Computed values

Compound & Symmetry & Case & Functional & Remark & Result \\
\hline
indium zinc oxide (amorphous, 2 In per 1 Zn) & - & O atom (bonded to 4 In; 3.71 Å from the defect) at an O vacancy holding one H (charge +1; as H on metal; the missing O was bonded to 2 In and 2 Zn; nearest metals Zn at 1.8 Å, Zn at 2.0 Å, In at 2.1 Å, In at 3.0 Å and In at 3.7 Å) & DFT (r2SCAN) & such values missed their lab check; a learned potential made the glass; includes a lasting rearrangement of the glass & NQCC C_Q for ¹⁷O 3.16 MHz; electric field gradient asymmetry parameter 0.34 \\
isolated Na adatom on Rh(111) & - & - & DFT (PBEsol) & the same calculation in r2SCAN+rVV10 missed its lab check on barriers & hopping barrier along the easiest diffusion direction 0.015 eV \\
(100)-oriented Si$_{0.5}$Ge$_{0.5}$ with a 2×1 surface whose dimer atoms each carry one H & - & etch step (*Si)SiH3 → *SiH + SiH2(g) (SiH2 leaving; once the site has reacted with 2 H2), Si site (starting bonds H 1.48, H 1.49, H 1.49, Si 2.35 Å) whose 1.48 Å and 2.35 Å bonds are both broken, cell area 1.22 nm² & r2SCAN+rVV10 & may include the relief of strain in an etched pit; one random arrangement of the alloy & zero point correction to the reaction energy (separated products) -0.17 eV \\
*N$_{2}$H$_{4}$ → *NH$_{2}$NH + *H on NH*-precovered Ir(211), 9.1 NH* nm⁻² & - & slab cell with a surface area of 1.09 nm² & harmonic transition-state theory on r2SCAN+rVV10//rev-vdW-DF2 & the same calculation in rev-vdW-DF2 missed its lab check on clean surfaces' barriers; the layer rearranges into a higher form than its reference, and a lower one may exist & decadic logarithm of the forward rate coefficient in s⁻¹ at 200 °C 0.1; decadic logarithm of the forward rate coefficient in s⁻¹ at 300 °C 2.5; decadic logarithm of the forward rate coefficient in s⁻¹ at 400 °C 4.2; log10 of the reverse reaction rate per site in s⁻¹ at unit coverages and 300 °C 4.1 \\
BN & F-43m & Ba on B's site, with the pure elements as reservoirs & r2SCAN with HSE06 band edges & not converged with the cell's size; not checked against measurements & energy of defect formation with the Fermi level at the gap centre 19.46 eV; stable charge state q at midgap E$_{F}$ -1 e \\
the transition state of the gas-phase ligand exchange TaBr5 + SiH(CH3)3 → TaHBr4 + SiBr(CH3)3 & - & singlet path & ωB97X-D3(BJ) & - & imaginary frequency magnitude 143 cm-1; Ta···Si separation in the additional bonding contact between the reactants 3.35 Å; Mayer bond order (MBO) of the additional Ta–Si bond linking the reactants 0.15; Σq_Hirshfeld (atoms of reactant 1) -0.08 e \\
amorphous In-Ga-Zn oxide (In:Ga:Zn = 1:2:1) & - & In atom (neighbours O at 2.11, 2.19, 2.19, 2.26, 2.29 and 2.35 Å; nearest metal Ga at 3.12 Å; 4.2 Å from the defect) at an O vacancy with one H 3.7 Å away (charge 0; as H on metal; the missing O was bonded to 1 In and 2 Ga; the metals nearest to the vacant site are In at 1.7 Å, Ga at 1.8 Å, In at 2.7 Å, Ga at 2.8 Å and Ga at 3.2 Å) & HSE06 on r2SCAN geometries & a learned potential made the glass; it may ionize in a larger cell; this form is never the stable one in HSE06 & s-like net spin within the atom's PAW radius 0.005 electrons; l = 1 projected spin population in the atom's PAW augmentation sphere 0.002 electrons; d component of the site-projected spin magnetisation (PAW sphere) 0.000 electrons \\
free-standing (101) slab of tetragonal (P42/nmc) ZrO$_{2}$ with 6 cation layers & - & Sc one cation layer below the outermost, 2 Sc-for-Zr substitution and 1 missing O per 45 Å² cell, nothing adsorbed, axes of the 3.6 × 3.6 × 5.2 Å cell & one-shot HSE06 on r2SCAN+rVV10 orbitals and geometries & not checked against measurements; the doped film is only metastable & Sc dopant solution energy vs. bixbyite Sc$_{2}$O$_{3}$ taken in and monoclinic ZrO$_{2}$ expelled -0.050 eV per Sc \\
Ti(OiPr)4 adsorbed on chlorinated rutile TiO2(110), with 2.6 terminal Cl and 2.6 bridging Cl per nm² & - & 0.44 intact molecules per nm² & r2SCAN+rVV10 & not checked against measurements; partly dissociated, with a bond stretched by over 18%; depends on the slab's thickness; a bond of the surface opens & electronic adsorption energy ΔE$_{ads}$, exothermic negative -1.73 eV \\
a single H adatom on monolayer WS2 & - & - & transition-state theory on PBEsol with r2SCAN+rVV10's prefactor & the same calculation in r2SCAN+rVV10 missed its lab check on barriers & jump rate per path along the easiest diffusion direction at 25 °C 8e+10 s⁻¹; jump rate per path along the easiest diffusion direction at 100 °C 2.4e+11 s⁻¹; jump rate per path along the easiest diffusion direction at 250 °C 9.3e+11 s⁻¹; jump rate per path along the easiest diffusion direction at 400 °C 2.1e+12 s⁻¹ \\
4H-SiC(0001) with a full H monolayer on the surface Si atoms, after 9.2 nm⁻² of the H have been replaced by I & - & removal of one surface atom as SiI3(g), 0.98 nm² slab cell & r2SCAN+rVV10 & not checked against measurements; a rebuilt layer, which a real surface needn't reach; an upper bound; on the hexagonally stacked one of this polytype's two terraces & removal energy at the easiest site found, with any ligands taken from the surface 0.75 eV \\
the reaction Ru(dmbd)(CO)3(g) + 17/3 O3(g) → Ru(s) + 6 CO2(g) + 3 CO(g) + 5 H2O(g) & - & dmbd: 2,3-dimethylbutadiene & ωB97M(2) with measured sublimation enthalpies & the same calculation in ωB97M-V missed its lab check & reaction enthalpy ΔH at T = 298 K -44.98 eV \\
clean AlN(10-10) surface & - & ordered monolayer of the carboxylic acid C12H25NO2 (R-COOH → RCOO* + H*, R = 11-aminoundecyl, H* on a surface anion) & optB88-vdW on rev-vdW-DF2 geometries & not checked against measurements; a small difference, which magnifies errors & grafting energy per additional molecule between grafting densities of 2.59 and 3.24 nm⁻² (negative = favourable) -6.2 eV; grafting energy per additional molecule between grafting densities of 3.24 and 4.32 nm⁻² (negative = favourable) -3.8 eV \\
the intermediate in the aqueous cleavage of the Sn-O bond of Sn(OH)F2-OSn(OH)3 (a cluster model of SnO2) by H2O2 (keeping its O-O bond) & - & 3 further explicit waters, etchant at 1 mol/L, a path on which the metal first binds the new group; at this point: with the bond whole and a new group other than water on the metal & B3LYP-D4/C-PCM & - & distance between the central Sn and the leaving O 2.115 Å \\
rhombohedral LaAlO$_{3}$ & #167 & Mn interstitial, at the global minimum of its migration energy profile & DFT (r2SCAN) & rough, as the host's stress is far from linear; a rival form or path lies close; not checked against measurements & relaxation volume in charge state 0 13.1 Å³ \\
monoclinic HfO2 & P21/c & Ir on Hf's site, charge +2, spin 3/2, about C1 symmetry, nucleus: Ir with 6 O at 1.86 to 2.01 Å, part of the defect and with the most spin & hybrid DFT (HSE06) & transition-metal guests' couplings missed their lab check; the ground state is unsure; much of the isotropic part may be the PAW potential's error; the PAW potential made test molecules' isotropic parts too large; the orbital term is left out, and may be large; the isotropic part lacks core polarization; in a test radical the isotropic part was over 25% off the all-electron value & A$_{iso}$(¹⁹³Ir) -70.8 MHz \\
SiCl$_{4}$ adsorbed on the Si-terminated TaSi$_{2}$(10-12) surface precovered with 11.8 Si atoms/nm² & - & slab cell with a surface area of 1.53 nm² & rev-vdW-DF2 & this method missed its lab check on clean surfaces & adsorbate binding energy (negative = attractive) -0.48 eV; adsorption energy penalty vs. the clean surface (positive = weaker binding) -0.07 eV \\
AlH3(N(CH3)3) adsorbed on Al-terminated Al3Ti(110) precovered with 10.0 Cl per nm² & - & slab cell with a surface area of 1.4 nm² & rev-vdW-DF2 & the surface itself rearranges; an adsorbed state may be short-lived; it may split as it lands; the layer has a lower arrangement that the search missed; may include a further rebuilding of the surface & q$_{Bader}$(ads) -0.25 e; adsorbate-induced work function change -0.85 eV; highest harmonic wavenumber of the adsorbate 3077 cm-1 \\
amorphous InGaZnO4 with 6.9 OH per nm² & - & band of the Ga-O stretch of O bonded to three Ga and Zn (mixed with the Zn-O stretch of O bonded to three Ga and Zn; one mode per cell) at the reacting site before the step O-GaMe2* + H2O → O-GaMe(OH)* + CH4 (earlier: GaMe3 binds at O-H and loses Me as CH4), 1.2 nm² cell & DFT (PBEsol) & not checked against measurements; one small patch, and a learned potential made the glass; noisy force constants; less sure, as it couples to atoms that were held; rough, from few k-points & integrated IR absorption intensity per cell, summed over both in-plane polarisations 110 km/mol \\
Si$_{2}$N$_{2}$O & - & recoiling Si atom, in sinoite (c < b < a), an atom bonded to 3 N and 1 O in a 200-atom cell at 0 K, recoiling along [0.15 0.22 -1], 48° off-bond, 0.8 Å from the N atom 3.1 Å ahead & r2SCAN molecular dynamics & - & maximum excursion d$_{max}$ of the primary knock-on atom (PKA) following a recoil of 35.7 eV 1.94 Å; maximum excursion d$_{max}$ of the primary knock-on atom (PKA) following a recoil of 42.8 eV 2.07 Å; maximum excursion d$_{max}$ of the primary knock-on atom (PKA) following a recoil of 51.4 eV 2.24 Å; maximum excursion d$_{max}$ of the primary knock-on atom (PKA) following a recoil of 56.3 eV 2.39 Å; maximum excursion d$_{max}$ of the primary knock-on atom (PKA) following a recoil of 61.6 eV 2.57 Å \\
rutile GeO$_{2}$ & - & substitutional Mo impurity at the Ge site, total spin moment of 0 μB in the +2 charge state and 1 μB in the +1 charge state & hybrid DFT (HSE06) & - & (2+/+) level relative to the valence band maximum 0.71 eV; (2+/+) level's depth below the conduction band minimum 3.06 eV \\
AlH(N(CH3)2)2 adsorbed on Al-terminated Ni2Al3(10-11) & - & - & detailed balance with unit sticking on RPBE//rev-vdW-DF2 & the same calculation in rev-vdW-DF2 missed its lab check on binding energies & log10 of the desorption rate constant in s⁻¹ at 200 °C 1.1; log10 of the desorption rate constant in s⁻¹ at 300 °C 4.4; log10 of the desorption rate constant in s⁻¹ at 400 °C 6.6 \\
bare m-ZrO$_{2}$(-111) surface & - & ordered monolayer of the amine C6H7N (R-NH2 → RNH2*, R = phenyl) & optB88-vdW on rev-vdW-DF2 geometries & this kind of calculation missed its lab check & most favorable packing density by energy per molecule (2.25 or 4.51) 2.25 molecules/nm² \\
an extra Cl atom in amorphous W4N & - & in one cell, at the highest saddle of the easiest endless path, with nearby atoms W 2.25, W 2.28, W 2.40, W 2.47 Å away, without zero-point energy & PBEsol on rescaled r2SCAN geometries & not checked against measurements; a most stable site has a host atom moved to another place, and a lower one may have been missed; for H in metallic glasses such barriers are mostly above the measured ones; a learned potential made the glass & activation energy for diffusion 3.41 eV \\
(01-12) GaF$_{3}$ at the fivefold site & - & reaction Ga(tfac)3* → Ga vacancy + Ga(tfac)3(g) (tfac = trifluoroacetylacetonate) at a top Ga atom (originally bonded to 5 F), 2.01 nm² slab cell & r2SCAN+rVV10 & not checked against measurements; a state may be metastable & energy to desorb the etch product 3.04 eV \\
prereaction complex for gas-phase formation of Ti(OH)$_{2}$Cl$_{2}$ and HCl from Ti(OH)Cl$_{3}$ and H$_{2}$O by protonolysis & - & multiplicity = 1 & PW6B95-D3(BJ)//ωB97X-D3(BJ) & not checked against measurements & relative enthalpy at 298 K (vs. separated reactants) -32.3 kJ/mol \\
hydroxylated α-Al2O3(0001), with 15.3 bridging OH per nm² & - & C atom (in a molecule with no bond to the surface; bonded to H, 2 C and Pt; one of 4 alike) of intact adsorbed Pt(MeCp)Me3, coverage 0.73 per nm² & HSE06 ΔSCF on r2SCAN+rVV10 geometries & its lab check passed, but had no case like this & C 1s binding energy (referenced to the vacuum level of the adsorbate-free surface, calibrated to one measured line) 289.38 eV \\
α-cristobalite SiO$_{2}$(101) with a single-silanol density of 4.9 nm⁻² & - & band of the bend of OH bonded to Si (mixed with the Si-O stretch of OH bonded to Si; the 2nd highest in wavenumber of 3 such; one mode per cell) at the reacting site before the step Sn-O-H* + HfCl4 → Sn-O-HfCl3* + HCl (earlier: SnCl4 binds at O-H and loses Cl as HCl, then H2O replaces the grafted group's Cl with OH, releasing HCl (three times)), 1.6 nm² per periodic cell & r2SCAN+rVV10 & - & weight of the assigned motion in the band 62 % \\
indium zinc oxide (amorphous, 5 In per 1 Zn) & - & O atom (bonded to 4 In; 3.50 Å from the defect) at an O vacancy (charge 0; the missing O was bonded to 3 In; nearest metals In at 1.6 Å, In at 1.7 Å, In at 2.0 Å and In at 3.8 Å) & LAK on r2SCAN geometries & such values missed their lab check; a learned potential made the glass & NQCC C_Q for ¹⁷O 1.71 MHz \\
gas-phase abstraction Pt(CH3)2(cod) + Br → Pt(CH2)(CH3)(cod) + HBr & - & cod: 1,5-cyclooctadiene & ωB97X-D3(BJ) & - & distance between the C and H atoms of the reacting bond in the first reactant 1.10 Å; Mayer bond order in reactant 1 of the C–H bond involved in the reaction 0.96; Hirshfeld charge of Pt in the first reactant 0.36 e; q(C) at the reaction center of reactant 1 (Hirshfeld) -0.27 e \\
Co on the Ti site at the (101) twin boundary in C54 TiSi$_{2}$ & - & one solute atom per 0.80 nm², Miller indices for the setting with short a, intermediate b and long c & DFT (r2SCAN) & not checked against measurements & impurity segregation energy at the most favourable site with respect to a substitutional lattice site in bulk TiSi$_{2}$ (negative = exothermic) -0.14 eV \\
elementary step SiF$_{3}$CH$_{3}$* → CH$_{3}$* + SiF$_{3}$* on CoSi$_{2}$(110) with mixed Co/Si termination & - & - & r2SCAN+rVV10//rev-vdW-DF2 & not checked against measurements & ΔE of reaction with adsorbates at infinite separation -0.40 eV \\